Calculated properties

Compound & Case & Functional & Remark & Dopant formation energy with rutile TiO$_{2}$ as source and monoclinic HfO$_{2}$ as sink [eV per Ti] & Doping-induced change in the vacuum level difference (dopant-side surface minus opposite surface) [eV] \\
\hline
substrate-free Hf$_{0.5}$Zr$_{0.5}$O$_{2}$ film 6 cation layers thick, cut parallel to the (001) plane of the antipolar Pbca crystal & indexed on a 10.0 × 5.2 × 5.1 Å cell, Hf and Zr in alternate planes, bare, doped with 1 Ti for Hf per 53 Å² cell, dopants in the second cation layer & PBEsol on r2SCAN+rVV10 geometries & not checked against measurements; includes a lasting rearrangement of the host & 0.209 & 0.71 \\